[GGA-PBE] TaMo2SnSe6S2 in P-6m2 (remark: doubtful: it includes the strain energy of another functional's geometry): energy of mixing from TaMo2SnS8 and TaMo2SnSe8 in the P-6m2 structure = 6.775 meV/atom